First-principles data

At the r²SCAN+U+rVV10 level, vivianite (Fe3(PO4)2·8H2O) shows an electrons per atom (filled shells, O 2p) of 5.1 and a band centre from the valence band top (filled shells, O 2p) of -5.41 eV. At the r2SCAN level, PdCa6Sr2 (space group #225) shows an electrons per atom (filled shells, Pd 4d) of 9.7 and a band centre from the Fermi level (filled shells, Pd 4d) of -3.30 eV. At the r²SCAN+U level, U3CoCs2O12 (space group #166) shows an electrons per atom (filled shells, U 5f) of 2.4, a band centre from the valence band top (filled shells, U 5f) of -2.01 eV, an electrons per atom (filled shells, O 2p) of 4.6 and a band centre from the valence band top (filled shells, O 2p) of -2.22 eV. According to r2SCAN, Pt2Rh (space group #63) has an electrons per atom (filled shells, Rh 4d) of 8.2, a band centre from the Fermi level (filled shells, Rh 4d) of -2.77 eV, an electrons per atom (filled shells, Pt 5d) of 8.9 and a band centre from the Fermi level (filled shells, Pt 5d) of -3.60 eV. According to r²SCAN+rVV10, RhBa2 (space group #164) has an electrons per atom (filled shells, Ba 5p) of 6.0, a band centre from the Fermi level (filled shells, Ba 5p) of -13.62 eV, an electrons per atom (filled shells, Rh 4d) of 9.1 and a band centre from the Fermi level (filled shells, Rh 4d) of -1.42 eV. According to r2SCAN, NbTi3B4 (space group #6) has an electrons per atom (filled shells, Ti 3d) of 2.8, a band centre from the Fermi level (filled shells, Ti 3d) of -1.81 eV, an electrons per atom (filled shells, Nb 4d) of 4.1, a band centre from the Fermi level (filled shells, Nb 4d) of -2.56 eV, an electrons per atom (filled shells, B 2p) of 2.6 and a band centre from the Fermi level (filled shells, B 2p) of -3.52 eV. At the r2SCAN level, Sn2NiLa3 (space group #62) shows an electrons per atom (filled shells, Sn 5s) of 1.3, a band centre from the Fermi level (filled shells, Sn 5s) of -7.12 eV, an electrons per atom (filled shells, Sn 5p) of 3.0 and a band centre from the Fermi level (filled shells, Sn 5p) of -1.72 eV. According to r2SCAN, Mn2Pd6Ag (space group C2/m) has an electrons per atom (filled shells, Mn 3d) of 5.4, a band centre from the Fermi level (filled shells, Mn 3d) of -3.06 eV, an electrons per atom (filled shells, Pd 4d) of 9.4, a band centre from the Fermi level (filled shells, Pd 4d) of -2.53 eV, an electrons per atom (filled shells, Ag 4d) of 9.8 and a band centre from the Fermi level (filled shells, Ag 4d) of -4.69 eV. According to r2SCAN, AgZr2C (space group #166) has an electrons per atom (filled shells, Zr 4d) of 2.9, a band centre from the Fermi level (filled shells, Zr 4d) of -2.40 eV, an electrons per atom (filled shells, Ag 4d) of 9.8, a band centre from the Fermi level (filled shells, Ag 4d) of -4.79 eV, an electrons per atom (filled shells, C 2p) of 3.3 and a band centre from the Fermi level (filled shells, C 2p) of -3.24 eV. According to r2SCAN, CuInO5P (space group #62) has an electrons per atom (filled shells, Cu 3d) of 9.2, a band centre from the valence band top (filled shells, Cu 3d) of -1.89 eV, an electrons per atom (filled shells, In 5s) of 0.5, a band centre from the valence band top (filled shells, In 5s) of -6.37 eV, an electrons per atom (filled shells, In 5p) of 0.7 and a band centre from the valence band top (filled shells, In 5p) of -4.96 eV. According to r2SCAN, Sc5Cu2Ga5 (space group C2/m) has an electrons per atom (filled shells, Ga 4p) of 2.7 and a band centre from the Fermi level (filled shells, Ga 4p) of -2.42 eV. According to r2SCAN, SnInAg5 (space group #15) has an electrons per atom (filled shells, Ag 4d) of 9.8, a band centre from the Fermi level (filled shells, Ag 4d) of -5.17 eV, an electrons per atom (filled shells, In 5s) of 1.4, a band centre from the Fermi level (filled shells, In 5s) of -5.88 eV, an electrons per atom (filled shells, In 5p) of 2.5 and a band centre from the Fermi level (filled shells, In 5p) of -3.29 eV. According to r²SCAN+rVV10, Bi2Sb2Po3Se3 (space group #160) has an electrons per atom (filled shells, Po 6p) of 4.1, a band centre from the valence band top (filled shells, Po 6p) of -2.44 eV, an electrons per atom (filled shells, Se 4p) of 4.6 and a band centre from the valence band top (filled shells, Se 4p) of -2.79 eV. According to r2SCAN, Ga3Zn5Ba2 (space group #115) has an electrons per atom (filled shells, Ba 5p) of 6.0, a band centre from the Fermi level (filled shells, Ba 5p) of -13.41 eV, an electrons per atom (filled shells, Zn 3d) of 10, a band centre from the Fermi level (filled shells, Zn 3d) of -7.31 eV, an electrons per atom (filled shells, Ga 4s) of 1.3 and a band centre from the Fermi level (filled shells, Ga 4s) of -6.11 eV. At the r²SCAN+U level, TaCrSr2O6 (space group #87) shows an electrons per atom (filled shells, Cr 3d) of 4.1, a band centre from the valence band top (filled shells, Cr 3d) of -2.43 eV, an electrons per atom (filled shells, Ta 5d) of 2.4, a band centre from the valence band top (filled shells, Ta 5d) of -4.69 eV, an electrons per atom (filled shells, O 2p) of 5.1 and a band centre from the valence band top (filled shells, O 2p) of -3.22 eV. At the r2SCAN level, K3AgS2O8 (space group #164) shows an electrons per atom (filled shells, K 3p) of 6.0, a band centre from the valence band top (filled shells, K 3p) of -11.67 eV, an electrons per atom (filled shells, Ag 4d) of 9.9, a band centre from the valence band top (filled shells, Ag 4d) of -0.97 eV, an electrons per atom (filled shells, S 3p) of 1.2 and a band centre from the valence band top (filled shells, S 3p) of -6.32 eV. At the r²SCAN+rVV10 level, C16H16Se2 (space group P21/c) shows an electrons per atom (filled shells, C 2p) of 3.1, an electrons per atom (filled shells, H 1s) of 0.7, a band centre from the valence band top (filled shells, H 1s) of -5.83 eV, an electrons per atom (filled shells, Se 4p) of 4.1 and a band centre from the valence band top (filled shells, Se 4p) of -2.02 eV. At the r²SCAN+U+rVV10 level, HgMoCl5 (space group P-1) shows an electrons per atom (filled shells, Hg 5d) of 9.9, a band centre from the valence band top (filled shells, Hg 5d) of -5.31 eV, an electrons per atom (filled shells, Mo 4d) of 4.5, a band centre from the valence band top (filled shells, Mo 4d) of -2.73 eV, an electrons per atom (filled shells, Cl 3p) of 5.4 and a band centre from the valence band top (filled shells, Cl 3p) of -2.10 eV. At the r2SCAN level, SnAu6CuBa2 (space group #12) shows an electrons per atom (filled shells, Sn 5s) of 1.6, a band centre from the Fermi level (filled shells, Sn 5s) of -7.94 eV, an electrons per atom (filled shells, Sn 5p) of 3.3 and a band centre from the Fermi level (filled shells, Sn 5p) of -3.32 eV. At the r²SCAN+rVV10 level, YCe2Rb3Se6 (space group #12) shows an electrons per atom (filled shells, Rb 4p) of 6.0, a band centre from the valence band top (filled shells, Rb 4p) of -11.69 eV, an electrons per atom (filled shells, Ce 5d) of 1.7, an electrons per atom (filled shells, Ce 4f) of 1.2, a band centre from the valence band top (filled shells, Ce 4f) of -0.21 eV and an electrons per atom (filled shells, Y 4d) of 1.7. At the r²SCAN+rVV10 level, SnY8Ge3Te4 (space group #166) shows an electrons per atom (filled shells, Ge 4s) of 1.4, a band centre from the Fermi level (filled shells, Ge 4s) of -7.81 eV, an electrons per atom (filled shells, Ge 4p) of 3.3, a band centre from the Fermi level (filled shells, Ge 4p) of -1.36 eV, an electrons per atom (filled shells, Te 5s) of 1.7 and a band centre from the Fermi level (filled shells, Te 5s) of -11.80 eV. At the r²SCAN+rVV10 level, ReNaRbBr6 (space group #163) shows an electrons per atom (filled shells, Rb 4p) of 6.0, a band centre from the valence band top (filled shells, Rb 4p) of -9.81 eV, an electrons per atom (filled shells, Re 5d) of 5.1, a band centre from the valence band top (filled shells, Re 5d) of -2.70 eV, an electrons per atom (filled shells, Br 4p) of 5.4 and a band centre from the valence band top (filled shells, Br 4p) of -2.02 eV. According to r2SCAN, BaMg2Si2 (space group P4/nmm) has an electrons per atom (filled shells, Ba 5p) of 6.0, a band centre from the Fermi level (filled shells, Ba 5p) of -13.68 eV, an electrons per atom (filled shells, Si 3p) of 4.0 and a band centre from the Fermi level (filled shells, Si 3p) of -2.14 eV. At the r2SCAN level, SnIrZr (space group #189) shows an electrons per atom (filled shells, Sn 5p) of 2.9 and a band centre from the Fermi level (filled shells, Sn 5p) of -3.80 eV.